Within r2SCAN, monoclinic strontium uranium sulfide (SrU2S5) (P21/c) is found to have an electron effective mass of 9.90 electron masses.
Rb2LaDySe4 (P2/m) was studied in r²SCAN+rVV10, where its electron effective mass equals 0.61 electron masses.
trigonal strontium nickel niobium oxide (Sr3NiNb2O9) (P-3m1) was studied in r²SCAN+U, where its electron effective mass equals 1.20 electron masses.
orthorhombic cesium potassium copper antimonide (CsKCuSb) (Cmcm) was studied in r²SCAN+rVV10, where its electron effective mass equals 0.44 electron masses.
columbite NiNb2O6 was studied in r²SCAN+U, where its electron effective mass equals 2.60 electron masses.
orthorhombic KPH4 (Cmcm) was studied in r2SCAN, where its electron effective mass equals 0.75 electron masses.
cubic thallium barium oxide (Tl2BaO4) (Fd-3m) was studied in r2SCAN, where its electron effective mass equals 0.37 electron masses.
Within r2SCAN, CsCuCdF6 (Imma) is found to have an electron effective mass of 2.80 electron masses.
LaPrBr5 (P21/m) was studied in r²SCAN+rVV10, where its electron effective mass equals 2.30 electron masses.
triclinic C12H26N8O10Pt (P-1) was studied in r²SCAN+rVV10, where its electron effective mass equals 3.60 electron masses.
orthorhombic rubidium gadolinium manganese selenide (RbGdMnSe3) (Cmcm) was studied in r²SCAN+rVV10, where its electron effective mass equals 3.70 electron masses.
Within r²SCAN+rVV10, InTeS (P21/c) is found to have an electron effective mass of 0.30 electron masses.
Within r2SCAN, monoclinic strontium magnesium aluminum nitride (SrMg2Al2N4) (Cm) is found to have an electron effective mass of 0.32 electron masses.
chalcopyrite AgGaSe2 was studied in r2SCAN, where its electron effective mass equals 0.11 electron masses.
monoclinic rubidium praseodymium promethium sulfide (Rb3Pr2PmS6) (C2/m) was studied in r²SCAN+rVV10, where its electron effective mass equals 0.56 electron masses.
Within r²SCAN+U, triclinic TiSn2V3(PO4)6 (P1) is found to have an electron effective mass of 21.00 electron masses.
Within r²SCAN+rVV10, Cu2C4N2H4SI2 (P-1) is found to have an electron effective mass of 3.90 electron masses.
Within r2SCAN, KNaPtH6 (P312) is found to have an electron effective mass of 0.89 electron masses.
Ba4FeNbO8 (P21/c) was studied in r²SCAN+U, where its electron effective mass equals 5.00 electron masses.
beta-Y2NCl3 (C2/m) was studied in r2SCAN, where its electron effective mass equals 1.80 electron masses.
Within r2SCAN, monoclinic InTa3(PO4)6 (Pc) is found to have an electron effective mass of 5.80 electron masses.
Within r²SCAN+rVV10, monoclinic potassium silver plutonium sulfide (K3AgPu2S6) (C2/m) is found to have an electron effective mass of 14.00 electron masses.
Within r2SCAN, Na2GaBS4 (I-4) is found to have an electron effective mass of 0.64 electron masses.
rhombohedral PbNb2O6 (R3m) was studied in r2SCAN, where its electron effective mass equals 8.10 electron masses.